Within HSE12s, SrPd2AsP3 [Imm2] (+1.6% biaxial strain in the (010) plane, other dimensions held) is found to have a strain energy of 6.956 meV atom⁻¹ and an average in-plane stress (tensile positive) of 3.288 GPa.
the Ni-Ti compound NiTi [#157] (+2% uniaxial strain along [0001]) was studied in DFT (PBEsol), where its density of states N(E) averaged over approximately E_F ± 0.4 eV equals 1.152 states/eV per atom, its maximum site-projected spin moment equals 0.000 μ_B, its strain energy equals 1.057 meV atom⁻¹ and its uniaxial stress (+ tensile, − compressive) equals 1.688 GPa.
RuCoNiCu₂Al₅ [#38] was studied in DFT (PBEsol), where its lattice constant a equals 2.975 Å, its cell parameter along the b axis equals 4.073 Å, its c-axis lattice parameter equals 20.42 Å, its ρ equals 6.453 g cm⁻³, its mean distance to the closest neighbouring atom equals 2.502 Å and its minimum distance from Co to its nearest neighbors equals 2.445 Å.
the barium strontium gold oxide Ba₃SrAu₂O [#12] (-0.5% uniaxial strain along [010]) was studied in r2SCAN meta-GGA, where its average volume per atom equals 32 Å^3/atom.
Within r2SCAN meta-GGA, the Ta-Nb compound Ta₂Nb₉ [#12] (+4.5% uniaxial strain along [001]) is found to have an average volume per atom of 18 Å^3/atom.
Within rVV10, CrBr₂ (chromium dibromide) [#36] (remark: not the ground state) is found to have a net spin moment of 1.3 μB per atom.
ZrGeO₄ (zirconium germanate) [#65] was studied in PBEsol0, where its calculated band gap equals 3.5 eV.
Within v2-sregTM, the La-Rh-Pt-Sn compound La₂RhPt₃Sn₄ [#115] (at 2 GPa) is found to have a density of states N(E) averaged over approximately E_F ± 0.2 eV of 0.634 states/eV per atom.